{"formula": "tetragonal scheelite LuNbO4", "xc": "PBEsol+DMFT", "largest paramagnetic-state d-shell local moment at long times [μ_B]": 0.000, "largest instantaneous d-electron local moment [μ_B]": 1.379}
{"formula": "CaHf4S8", "sg": "R-3m, No. 166", "case": "point defect Nb_Hf (site 1 of 2), sublattice concentration 1/8", "xc": "PBEsol+DMFT", "largest paramagnetic-state d-shell local moment at long times [μ_B]": 0.290, "largest instantaneous d-electron local moment [μ_B]": 1.730}
{"formula": "Ti3CrRu4", "sg": "P4/mmm, No. 123", "xc": "PBEsol+DMFT", "largest paramagnetic-state d-shell local moment at long times [μ_B]": 2.306, "largest instantaneous d-electron local moment [μ_B]": 2.947}
{"formula": "TaRh", "sg": "P2/m, No. 10", "xc": "PBEsol+DMFT", "largest paramagnetic-state d-shell local moment at long times [μ_B]": 0.032, "largest instantaneous d-electron local moment [μ_B]": 1.256, "quasiparticle mass enhancement 1/Z": 1.035}
{"formula": "Ta2NbCoWMo4", "sg": "Cm, No. 8", "xc": "PBEsol+DMFT", "largest paramagnetic-state d-shell local moment at long times [μ_B]": 0.740, "largest instantaneous d-electron local moment [μ_B]": 1.763, "quasiparticle mass enhancement 1/Z": 1.455}
{"formula": "CrMnRh6", "sg": "P4/mmm, No. 123", "xc": "PBEsol+DMFT", "largest paramagnetic-state d-shell local moment at long times [μ_B]": 3.597, "largest instantaneous d-electron local moment [μ_B]": 3.772}
{"formula": "CrSnO2", "sg": "R-3m, No. 166", "xc": "PBEsol+DMFT", "largest paramagnetic-state d-shell local moment at long times [μ_B]": 2.939, "largest instantaneous d-electron local moment [μ_B]": 3.077}
{"formula": "bcc Fe", "sg": "Im-3m", "xc": "PBEsol+DMFT", "largest paramagnetic-state d-shell local moment at long times [μ_B]": 1.652, "largest instantaneous d-electron local moment [μ_B]": 2.281}